Task: estimate the HSE result for the (001) surface of Ti3Ni4Sb4 (I-42m) (ending in half a plane of Ni over TiSb2, from the bulk band edges).
Answer: valence band maximum below the vacuum level 4.80 eV

Task: estimate the r²SCAN result for the (10-1) surface of Ba3B6O11F2 (P21) (ending in O over Ba, O and B, from the bulk band edges).
Answer: valence band maximum below the vacuum level 5.65 eV

Q: What does HSE give for the (10-11) rhombohedral Ga3AlO6 surface (R-3, no. 148) (top layer AlO, then O, from the bulk band edges)?
A: The valence band maximum below the vacuum level is 8.14 eV.

Task: estimate the r²SCAN+rVV10 result for the (110) orthorhombic MgCdTe2 surface (Pmn21, no. 31) (top layer MgCdTe2, then MgCdTe2, from the bulk band edges).
Answer: valence band maximum below the vacuum level 5.83 eV

Q: What does r²SCAN give for the (210) cubic TmN surface (Fm-3m, no. 225) (top layer TmN, then TmN, from the bulk band edges) (remark: 4f levels left out)?
A: The valence band maximum below the vacuum level is 3.50 eV.

Task: estimate the r²SCAN result for the (100) surface of ThPtSn (F-43m) (ending in half a plane of Pt over ThSn, from the bulk band edges).
Answer: valence band maximum below the vacuum level 4.25 eV

Q: What does HSE give for the (110) monoclinic La15GdO24 surface (C2, no. 5) (top layer O, then LaO, from the bulk band edges)?
A: The valence band maximum below the vacuum level is 5.18 eV.

Q: What does r²SCAN give for the (100) pyrite-type GeN2 surface (Pa-3, no. 205) (top layer N, then Ge, from the bulk band edges)?
A: The valence band maximum below the vacuum level is 5.64 eV.

Q: What does r²SCAN give for the (1110) tetragonal CdZn4Se5 surface (I-4m2, no. 119) (top layer CdZn4Se5, then CdZn4Se5, from the bulk band edges)?
A: The valence band maximum below the vacuum level is 5.86 eV.

Q: What does r²SCAN give for the (0001) trigonal CsSb(PO4)2 surface (P-3, no. 147) (top layer half a plane of Cs, then O, from the bulk band edges)?
A: The valence band maximum below the vacuum level is 5.78 eV.

Task: estimate the r²SCAN+rVV10 result for the (010) monoclinic Cd3Se2S surface (Cc, no. 9) (top layer Cd2Se2, then Cd2SeS, from the bulk band edges).
Answer: valence band maximum below the vacuum level 6.10 eV

Q: What does r²SCAN+rVV10 give for the (130) orthorhombic C10H8N6Se2Zn surface (Cmce, no. 64) (top layer H, then HSe, 2 C (out of C4H2N), N, C, CH (out of C4H2N), H, N, Zn, HSe, C3HN (out of C4H2N), N, C, N, C3H2N (out of C4H2N), Se (out of HSe), H, N, Zn, N and HSe, from the bulk band edges)?
A: The valence band maximum below the vacuum level is 5.95 eV.

Task: estimate the r²SCAN result for the (110) monoclinic SnSi2O6 surface (C2/c, no. 15) (top layer O, then SnO, from the bulk band edges).
Answer: valence band maximum below the vacuum level 7.75 eV

Task: estimate the HSE result for the (110) surface of Cu2CdSnTe4 (I-42m) (ending in Cu2Te2 over CdSnTe2, from the bulk band edges).
Answer: valence band maximum below the vacuum level 5.60 eV

Q: What does HSE give for the (110) orthorhombic Na2LiGaAs2 surface (Cmce, no. 64) (top layer Na, then As and Ga, from the bulk band edges)?
A: The valence band maximum below the vacuum level is 4.33 eV.

Task: estimate the HSE result for the (001) triclinic Pd(AsF6)2 surface (P-1, no. 2) (top layer F, then F, F and As, from the bulk band edges).
Answer: valence band maximum below the vacuum level 11.24 eV

Q: What does HSE give for the (10-1) surface of LuTa3O9 (P21/m) (ending in Lu over 2 O, from the bulk band edges)?
A: The valence band maximum below the vacuum level is 7.22 eV.

Task: estimate the r²SCAN result for the (11-1) monoclinic LuNbO4 surface (P2/c, no. 13) (top layer O, then 2 O, from the bulk band edges).
Answer: valence band maximum below the vacuum level 7.51 eV

Q: What does r²SCAN give for the (001) surface of Ru2Ge3 (P-4c2) (ending in half a plane of Ru over 2 Ge, from the bulk band edges)?
A: The valence band maximum below the vacuum level is 4.07 eV.

Q: What does HSE give for the (100) CuAu-ordered Ga2SbAs surface (top layer GaSb, then GaAs, from the bulk band edges)?
A: The valence band maximum below the vacuum level is 4.95 eV.

Q: What does HSE give for the (110) spinel MgIn2O4 surface (Fd-3m, no. 227) (top layer half a plane of InO2, then MgInO2, from the bulk band edges)?
A: The valence band maximum below the vacuum level is 7.64 eV.

Task: estimate the HSE result for the (10-11) surface of Sr7Zr(BO3)6 (R-3) (ending in Sr over O, from the bulk band edges).
Answer: valence band maximum below the vacuum level 5.74 eV

Task: estimate the HSE result for the (010) triclinic C26H22Bi2Br6S4 surface (P-1, no. 2) (top layer H, then H, C, H, H, CHS, 2 C (out of C2Br) and C, from the bulk band edges).
Answer: valence band maximum below the vacuum level 5.41 eV

Task: estimate the HSE result for the (100) double perovskite Ba2ZnMoO6 surface (top layer half a plane of Ba, then O, from the bulk band edges).
Answer: valence band maximum below the vacuum level 5.02 eV

Q: What does HSE give for the (0001) 2H-WTe2 surface (top layer Te, then W, from the bulk band edges)?
A: The valence band maximum below the vacuum level is 4.88 eV.

Q: What does HSE give for the (110) orthorhombic AgGaTeSe surface (I212121, no. 24) (top layer AgGaTe2, then Se, from the bulk band edges)?
A: The valence band maximum below the vacuum level is 5.69 eV.

Q: What does HSE give for the (100) surface of Sr6SnO8 (Fm-3m) (ending in O over Sr4O2, from the bulk band edges)?
A: The valence band maximum below the vacuum level is 4.82 eV.

Q: What does HSE give for the (101) alpha-MnF4 surface (top layer 2 F (out of 3 F), then F, F (out of 3 F) and Mn, from the bulk band edges)?
A: The valence band maximum below the vacuum level is 11.87 eV.

Task: estimate the r²SCAN+rVV10 result for the (010) surface of InAl4Sb5 (Imm2) (ending in AlSb over InSb, from the bulk band edges).
Answer: valence band maximum below the vacuum level 4.90 eV

Q: What does HSE give for the (01-15) rhombohedral Ca4GeSi surface (R-3m, no. 166) (top layer Ca, then Ge, from the bulk band edges)?
A: The valence band maximum below the vacuum level is 3.73 eV.

Task: estimate the HSE result for the (110) surface of BiIrSe (P213) (ending in Bi over BiIrSe, from the bulk band edges).
Answer: valence band maximum below the vacuum level 4.92 eV

Q: What does r²SCAN+rVV10 give for the (100) monoclinic SrCl2·2H2O surface (C2/c, no. 15) (top layer H, then Cl, from the bulk band edges)?
A: The valence band maximum below the vacuum level is 6.88 eV.